Simulation summary

## Nb₆Mo₅Co(001) [Immm], 6.7 Å thick
PBEsol results
electronic density of states near the Fermi level (within about 0.2 eV): 1.208 states/eV per atom
spin polarisation of the electronic states near the Fermi level: -2.73 %
maximum local spin moment: 1.203 μ_B

## Nb4VMn5 [P4/mmm], (101) surface, 8.8 Å film
HSE06 results
electronic density of states near the Fermi level (within about 0.2 eV): 0.380 states/eV per atom

## Mn₂ZnC(112̄0) [R3̄m], 4.2 Å thick
HISS results
electronic density of states near the Fermi level (within about 0.2 eV): 0.299 states/eV per atom
spin polarisation of the electronic states near the Fermi level: 13.11 %
maximum local spin moment: 3.392 μ_B

## IrRh₃(110) [Pmmm], 10.9 Å thick
r2SCAN results
remark: doubtful
electronic density of states near the Fermi level (within about 0.2 eV): 1.318 states/eV per atom

## Ca2PdIn [P4/mmm], (110) surface, 5.0 Å film
r2SCAN results
electronic density of states near the Fermi level (within about 0.2 eV): 0.420 states/eV per atom

## BaPdNiGa(112̄0) [R3m], 8.6 Å thick
r2SCAN results
electronic density of states near the Fermi level (within about 0.2 eV): 0.528 states/eV per atom

## Au₂AgInSb(112̄0) [P3m1], 6.4 Å thick
r2SCAN results
remark: doubtful
electronic density of states near the Fermi level (within about 0.2 eV): 0.362 states/eV per atom

## Fe5Ga [Cmmm], (100) surface, 3.9 Å film
r2SCAN results
electronic density of states near the Fermi level (within about 0.2 eV): 0.680 states/eV per atom
spin polarisation of the electronic states near the Fermi level: -48.68 %
maximum local spin moment: 3.045 μ_B